r²SCAN run on Ni4Pt4Ga (I4/mmm) finished: log moment slope with log volume = 1.11, hydrostatic bulk modulus = 228 GPa
r²SCAN run on Ni₂S₄V (Imma) finished: log moment slope with log volume = 3.03, hydrostatic bulk modulus = 84.1 GPa
r²SCAN run on CoInRuZr (F4̄3m) finished: log moment slope with log volume = 4.02, hydrostatic bulk modulus = 153 GPa
r2SCAN+rVV10 run on FeZr6Cl15 (Im-3m) finished: log moment slope with log volume = 0.67, hydrostatic bulk modulus = 37.8 GPa